Calculated properties

Co2CrNi9 [P4/mmm] by r2SCAN meta-GGA → net spin moment 1.07 μB/atom
MnSiZr [P-62m] by r2SCAN meta-GGA → net spin moment 0.89 μB/atom
AuSb4U2 [P-4m2] by r2SCAN+rVV10 → net spin moment 0.00 μB/atom
NiPt [Pmc2_1] by r2SCAN meta-GGA → net spin moment 0.64 μB/atom; vs lab value: NiPt (disordered, Fm-3m): saturation moment per atom = 0.25 μB (disordered, vibrating sample magnetometer)
Cu4In2MgMn [P4/mmm] by r2SCAN meta-GGA → net spin moment 0.51 μB/atom
CsFe2S3 [Cmcm] by r2SCAN+rVV10 → net spin moment 0.00 μB/atom
CrPaSe4Tl2 [P2/m] by r2SCAN+rVV10 → net spin moment 0.62 μB/atom
Tl2PuGeSe4 [P2/m] by r2SCAN+rVV10 → net spin moment 0.00 μB/atom
CGeMn3 [Cmcm] by r2SCAN meta-GGA → net spin moment 0.00 μB/atom
FeNbTe5 [Cmcm] by r2SCAN+rVV10 → net spin moment 0.00 μB/atom
MnBr2·4H2O [P2_1/c] by r2SCAN+U+rVV10 → net spin moment 0.00 μB/atom
Tl2AlPu3O12 [C2/m] by r2SCAN+U → net spin moment 0.00 μB/atom
CaIn2Y2 [P4/mbm] by r2SCAN meta-GGA → net spin moment 0.21 μB/atom
Mn3Ni12Ta [P4/mmm] by r2SCAN meta-GGA → net spin moment 1.02 μB/atom
F5MgMn [P-1] by r2SCAN+U → net spin moment 0.00 μB/atom
K2PaScTe4 [P2/m] by r2SCAN+rVV10 → net spin moment 0.00 μB/atom
Ba6Bi2Ir [P2_1/c] by r2SCAN+rVV10 → net spin moment 0.11 μB/atom
S3SeV2 [Pm] by r2SCAN+rVV10 → net spin moment 0.34 μB/atom
Cu2FeO24P6Ti3 [P1] by r2SCAN+U → net spin moment 0.17 μB/atom
Mn2Hg5 [P4/mbm] by r2SCAN meta-GGA → net spin moment 0.00 μB/atom
IrMn3 [Pmmn] by r2SCAN meta-GGA → net spin moment 0.98 μB/atom
MgMoTi2 [P4/mmm] by r2SCAN meta-GGA → net spin moment 0.00 μB/atom
β-lithium vanadyl phosphate by r2SCAN+U → net spin moment 0.00 μB/atom
Ag2F7NiSc [Imm2] by r2SCAN+U → net spin moment 0.00 μB/atom